DFT results

a substrate-free HfO2 film 6 cation layers thick, cut parallel to the (001) plane of the monoclinic P21/c crystal (bare 2×1 supercell of 53 Å² with 2 Lu substituting for Hf and 1 O vacancy, dopants in cation layer 2 from the surface) was studied in LDA on r²SCAN+rVV10 geometries (remark: not checked against measurements; includes a move of the O vacancy to the surface), where its Lu substitution energy, bixbyite-structure Lu2O3 consumed and monoclinic HfO2 produced equals 0.181 eV per Lu and its doping-induced shift of the dopant-side vacuum level relative to the far-side vacuum level equals -0.99 eV.